Computed values

trigonal C3Si2Sn3 in P3m1, #156 by GGA-PBEsol → θD from elastic constants 388.3 K
orthorhombic C2N2TaZr3 in Cmmm, #65 by GGA-PBEsol → θD from elastic constants 661.0 K
orthorhombic Al2BGaSb4 in Amm2, #38 by GGA-PBEsol → θD from elastic constants 289.6 K
orthorhombic CsH2IS in Pmma, #51 by GGA-PBEsol → θD from elastic constants 105.7 K
Au2In5Sn3 in P1 by GGA-PBEsol → θD from elastic constants 151.7 K
BeSiSb2 in I-42d by r²SCAN → θD from elastic constants 347.4 K
orthorhombic Al3AsInPSb2 in Amm2, #38 by PET-OMAD-S (machine-learned potential) → θD from elastic constants 289.7 K
tetragonal CoIrW2 in P4/mmm, #123 by HSEsol → θD from elastic constants 446.0 K